Calculated properties

With DFT-PBEsol, we obtain for Si₂GeO₆ [C222, no. 21] (remark: doubtful) a minimum first-shell distance around Ge of 1.749 Å and a longest Ge–neighbour distance in the first coordination sphere of 1.749 Å.
With DFT-PBEsol, we obtain for ordered Sn₀.₂₅Ge₀.₇₅ [Cm, no. 8] a minimum first-shell distance around Ge of 2.445 Å and a longest Ge–neighbour distance in the first coordination sphere of 2.654 Å.
With DFT-PBEsol, we obtain for Ta₂NbGe₃Si₃ [C2, no. 5] a minimum first-shell distance around Ge of 2.605 Å and a longest Ge–neighbour distance in the first coordination sphere of 2.855 Å.
Calculations on ordered Ge₂.₅Si₀.₅N₄ [Pm, no. 6] with DFT-PBE yield a minimum first-shell distance around Ge of 1.845 Å and a longest Ge–neighbour distance in the first coordination sphere of 1.896 Å.
Calculations on ordered Sn₀.₇₅Ge₀.₂₅O [Cm, no. 8] with rVV10 (remark: doubtful) yield a minimum first-shell distance around Ge of 1.962 Å.
With DFT-PBE, we obtain for GeSi4 [Cm] a minimum first-shell distance around Ge of 2.415 Å and a longest Ge–neighbour distance in the first coordination sphere of 2.431 Å.
Calculations on ordered Sn₀.₅Ge₀.₅C [Cm, no. 8] with DFT-r2SCAN yield a minimum first-shell distance around Ge of 1.958 Å and a longest Ge–neighbour distance in the first coordination sphere of 2.026 Å.
Calculations on a two-dimensional crystal of GeSSe (both in-plane lattice constants changed by -3%) with DFT-PBE yield a minimum first-shell distance around Ge of 2.420 Å.